Calculations on a neutral Al vacancy (site 2 of 2) in InGa5Al2N8 (P-42m) (32-atom cell, from the pure elements) with r2SCAN+rVV10 yield a formation energy E_f of 9.4 eV. With HSE06, we obtain for a neutral Ga-on-In antisite (site 2 of 2) in In3Ga5As8 (Fmm2) (32-atom cell, from the pure elements) (remark: doubtful: it includes the strain energy of another functional's geometry) a formation energy E_f of -0.2 eV. Calculations on a neutral Si-on-C antisite in Ge5Si2C (Cm) (32-atom cell, from the pure elements) with PBEsol (remark: doubtful: it relaxed to a cell whose proportions differ from the given one's by over 8%) yield a formation energy E_f of -2.0 eV. Calculations on a neutral Zn-on-Ti antisite in Pd4Ti4Zn (I4/mmm) (27-atom host supercell, chemical potentials taken from the elemental phases) with HSE06 (remark: doubtful: it includes the strain energy of another functional's geometry) yield a formation energy E_f of -0.1 eV. Calculations on a neutral Ga self-interstitial in Ga3PtY4 (Cm) (32-atom host supercell, chemical potentials taken from the elemental phases) with r2SCAN yield a formation energy E_f of 0.6 eV. Calculations on the neutral C interstitial in ordered W0.375Mo0.625 (Im-3m) (32-atom supercell, W-rich conditions) with HSE06 (remark: doubtful: it includes the strain energy of another functional's geometry) yield a formation energy E_f of 1.8 eV. With optB88-vdW, we obtain for a neutral Zr vacancy in AgIrScZr (F-43m) (32-atom host supercell, chemical potentials taken from the elemental phases) (remark: doubtful: it includes the strain energy of another functional's geometry) a formation energy E_f of 1.0 eV. Calculations on a neutral Al-on-Cu antisite (next to 4 Al, 1 Cu and 3 Ni) in Al2Cu3Ni3 (R3m) (32-atom host supercell, chemical potentials taken from the elemental phases) with r2SCAN+rVV10 yield a formation energy E_f of -0.3 eV. Calculations on a neutral Zr vacancy (site 3 of 3) in SeTe5Zr3 (P3m1) (36-atom host supercell, chemical potentials taken from the elemental phases) with rVV10 yield a formation energy E_f of 4.4 eV. With r2SCAN+SOC, we obtain for a neutral Au vacancy (4-fold site) in Au2Ge2La (P4/nmm) (30-atom host supercell, chemical potentials taken from the elemental phases) (remark: doubtful: it includes the strain energy of another functional's geometry) a formation energy E_f of 1.0 eV. With HSE06, we obtain for a neutral Ta vacancy (14-fold site) in Si4Ta3Zr2 (P2_1/c) (36-atom host supercell, chemical potentials taken from the elemental phases) (remark: doubtful: it includes the strain energy of another functional's geometry) a formation energy E_f of 3.6 eV. Calculations on a neutral Pd vacancy (next to 4 Nb and 8 Pd) in Nb4Pd5 (I4/mmm) (27-atom supercell, Pd-rich conditions) with r2SCAN yield a formation energy E_f of 2.0 eV. Calculations on a neutral In-on-W antisite in Ti4WIn3 (P4/mmm) (32-atom cell, from the pure elements) with LDA (remark: doubtful: it includes the strain energy of another functional's geometry) yield a formation energy E_f of 0.1 eV. With HSE06, we obtain for a neutral Sn-on-In antisite in B2In3Rh6Sn2 (P-62m) (26-atom host supercell, chemical potentials taken from the elemental phases) (remark: doubtful: it includes the strain energy of another functional's geometry) a formation energy E_f of -0.3 eV. With PET-OMat-S (machine-learned potential), we obtain for a neutral H vacancy in Cs2H6MnNa (P-3m1) (30-atom host supercell, chemical potentials taken from the elemental phases) a formation energy E_f of 0.7 eV. Calculations on a neutral Cu-on-Y antisite in AgCuInY (F-43m) (32-atom host supercell, chemical potentials taken from the elemental phases) with r2SCAN+D3(BJ)-ATM yield a formation energy E_f of 2.4 eV. With PBEsol, we obtain for a neutral Lu vacancy in Ag4Lu (C2/m) (30-atom supercell, Ag-rich conditions) a formation energy E_f of 1.4 eV. With PBEsol, we obtain for a neutral Zn-on-Mo antisite in MoRh2Zn (P4/mmm) (32-atom host supercell, chemical potentials taken from the elemental phases) a formation energy E_f of 0.4 eV. Calculations on a neutral Ba vacancy in BaCaMgAu2 (I-4m2) (25-atom cell, from the pure elements) with SevenNet-0 (machine-learned potential) yield a formation energy E_f of 1.8 eV. With AM05, we obtain for the neutral C interstitial in Au3Ni (P4/mmm) (32-atom supercell, Au-rich conditions) (remark: doubtful: it includes the strain energy of another functional's geometry) a formation energy E_f of 1.1 eV. Calculations on a neutral P vacancy (7-fold site) in Ni12P7U2 (P-6) (42-atom host supercell, chemical potentials taken from the elemental phases) with PBEsol yield a formation energy E_f of 3.3 eV. Calculations on a neutral Hf-on-Pd antisite in Hf3MgPd4 (P4/mmm) (32-atom host supercell, chemical potentials taken from the elemental phases) with PBEsol yield a formation energy E_f of 2.1 eV. With r2SCAN, we obtain for a neutral Te vacancy in BiCsSTe (R3m) (28-atom host supercell, chemical potentials taken from the elemental phases) a formation energy E_f of 1.9 eV. With r2SCAN, we obtain for the neutral H interstitial in rutile iridium dioxide (24-atom supercell, Ir-rich conditions) a formation energy E_f of 0.1 eV.